Computed values

compound, symmetry, functional, bulk modulus K [GPa]
Sn4TeSeS6, R3m, DFT (PBEsol), 39
BAl2PAs2, "Immm, orthorhombic", DFT (PBEsol), 95
ZrNi6Si4, "P-6m2, hexagonal", MACE-MPA-0 (machine-learned potential), 174
AlVO4, C2/m, PET-MAD-S 1.6 (machine-learned potential), 162
InAl3BiAs3, "Pm, monoclinic", HSE06 hybrid DFT, 62
Ta3ZrTi2N6, "P4/mmm, tetragonal", PET-OMat-S (machine-learned potential), 284
YRu2GeSi, I4mm, MACE-MPA-0 (machine-learned potential), 125
LiCd2InTe3Se, "Cm, monoclinic", PET-MAD-S 1.6+D3(BJ) (machine-learned potential), 35
Sr2PdPt, "R3m, rhombohedral", WC, 35
ScZrBi, "P4/nmm, tetragonal", HSE06 hybrid DFT, 84
MoPd6Zn, P4/mmm, MACE-MPA-0 (machine-learned potential), 176
SrPt3Si2, "P6/mmm, hexagonal", HSE06 hybrid DFT, 152
ZrVC, "Cmmm, orthorhombic", PET-MAD-S 1.6 (machine-learned potential), 185
TiV2CN2, Cm, DFT (PBEsol), 308
Ti6AgSb2, "P-62m, hexagonal", DFT (PBEsol), 127
Ag2AuGaF6, "C2/m, monoclinic", DFT (PBEsol), 56
Zn2SnGeAs4, "I-4, tetragonal", SevenNet-l3i5 (machine-learned potential), 55
Zn2SnSiAs4, "I-42m, tetragonal", DFT-LDA, 72
Zn4AlGa3P4O4, "P1, triclinic", MACE-MPA-0 (machine-learned potential), 95
Rb2NaRhH6, "P-3m1, trigonal", BLYP, 11
Zr3Ti3Al2Si, "P-62m, hexagonal", DFT (PBEsol), 122
MgZn6Se6Te, "R3m, rhombohedral", DFT (PBEsol), 59
LaPtSiN, "P4/nmm, tetragonal", DFT (PBEsol), 159
CaThI4Br2, "C2, monoclinic", PET-MAD-S 1.6+D3(BJ) (machine-learned potential), 12
Ti3Mg2, "R-3m, rhombohedral", PET-OMat-S (machine-learned potential), 60
AgHg2AlTe4, "I-42m, tetragonal", DFT (PBEsol), 46
HfRu2TiO8, Cmm2, DFT (PBEsol), 257
Y2Cu2Te, "P-6m2, hexagonal", DFT (PBEsol), 78
SnSi11, "P3m1, trigonal", PET-MAD-S 1.6 (machine-learned potential), 82
Mg2SiGeO6, C2/m, MACE-MPA-0+D3(BJ) (machine-learned potential), 198
Al3BSb2As2, "Amm2, orthorhombic", DFT (PBEsol), 67
LiMgIrSn, "F-43m, cubic", PET-OMAD-S (machine-learned potential), 104